Calculated properties

Task: estimate the HISS result for interstitial hydrogen close to the interface of a-Al2O3 on 1L MoS2 (site in a-Al2O3 at 2.4 Å from interface no. 1, bound to 1 O in the +1 state and to 1 H in the -1 state) (remark: one site in one model; one charge is only metastable; the defect moves or rebonds away from this site; its depth differs with its charge; the same calculation in HSE06 missed its lab check).
Answer: trap level Et(+1/-1) measured from EV of the MoS2 monolayer 3.01 eV

Q: What does TASK give for an S vacancy with added H near the interface of amorphous SiO2 on monolayer MoS2 (1.5 Å into the monolayer MoS2 from interface 1) (remark: one site in one model; one charge is only metastable; the same calculation in HSE06 missed its lab check)?
A: The trap level Et(-1/-2) measured from EV of the MoS2 monolayer is 2.35 eV.

Task: estimate the TASK result for interstitial oxygen close to the interface of a-HfO2 on 1L MoS2 (a-HfO2 side, 3.7 Å from interface 2, nearest neighbors 1 Hf and 1 O (q = +1), 3 Hf (q = -2)) (remark: one site in one model; a metastable level in HSE06; the glass itself may hold the carrier; not converged with the cell's size; its depth differs with its charge; the same calculation in HSE06 missed its lab check).
Answer: trap level Et(-1/-2) measured from EV of the MoS2 monolayer 0.51 eV